Simulation summary

compound & symmetry & case & method & result \\
\hline
HfZrO4 & P-1 & Mn on Zr's site, an ordered alloy & r2SCAN & Mn site-projected magnetic moment inside the PAW augmentation sphere, defect charge -1 3.75 μB; Mn site-projected magnetic moment inside the PAW augmentation sphere, defect charge -2 4.53 μB \\
rhombohedral lead zirconium titanium oxide Pb$_2$ZrTiO$_6$ & R3m & Mn atom occupying a Zr lattice site (Mn$_{\mathrm{Zr}}$) & r2SCAN & Mn site-projected magnetic moment inside the PAW augmentation sphere, defect charge 0 2.79 μB; Mn site-projected magnetic moment inside the PAW augmentation sphere, defect charge -1 3.66 μB; Mn site-projected magnetic moment inside the PAW augmentation sphere, defect charge -2 4.41 μB \\